TASK gives an O monovacancy near the interface of HfO$_{2}$-capped, Ga-terminated GaAs(001) (0.4 Å into the amorphous HfO2 from interface 2, the lower cation-terminated (001) face of GaAs against HfO2, at a site bonded to 2 Ga + 1 Hf) (remark: one site in one model; a metastable level in HSE06; a lower structure may be missing; the same calculation in HSE06 missed its lab check) a transition level above valence band of GaAs (+2/+1) of 0.22 eV. r2SCAN gives an As dangling bond (backed by two Ga and one Al) with S in place of the As near the interface of Al2O3 on As-terminated GaAs(001) (bottom As-terminated (001) GaAs/Al$_{2}$O$_{3}$ interface #2, site 1.0 Å into GaAs) (remark: one site in one model; one charge is only metastable; the carrier is trapped on other atoms nearby; the same calculation in HSE06 missed its lab check) a transition level above valence band of GaAs (+1/0) of -0.11 eV.